Calculated properties

Formula, Space group, Functional, Average volume per atom [Å3/atom]
Mg2SeTe, P3m1, MACE-MPA-0+D3(BJ) (machine-learned potential), 29.5